Calculated properties

[RPBE] Rh3In6Te [Fmm2] (remark: +0.64 eV and +0.45 eV on other faces): oxygen adsorption energy calculated with the RPBE functional = 0.91 eV